Computed values

At the HSE level, N_O in amorphous In-Ga oxide (In:Ga = 3:1) (remark: a learned potential made the glass; not checked against measurements, and a related check on crystals missed; a single hole may be bound too weakly) shows a standard deviation over sites of the effective correlation energy U of 0.53 eV.
At the HSE level, N_O in low-density a-InGaZnO4 (4.75 g/cm³) (remark: a learned potential made the glass; not checked against measurements, and a related check on crystals missed; a single hole may be bound too weakly) shows a standard deviation over sites of the effective correlation energy U of 0.63 eV.
According to DD-PBE0, N_O in amorphous In-Ga-Zn-O (In:Ga:Zn = 4:2:3) (remark: a learned potential made the glass; not checked against measurements, and a related check on crystals missed; a single hole may be bound too weakly) has a standard deviation over sites of the effective correlation energy U of 0.52 eV.
At the HSE06 (relaxed in HSE06) level, N on O's site in amorphous In-Ga-Zn oxide (In:Ga:Zn = 3:1:1) (remark: a learned potential made the glass; not checked against measurements, and a related check on crystals missed) shows a standard deviation over sites of the effective correlation energy U of 0.42 eV.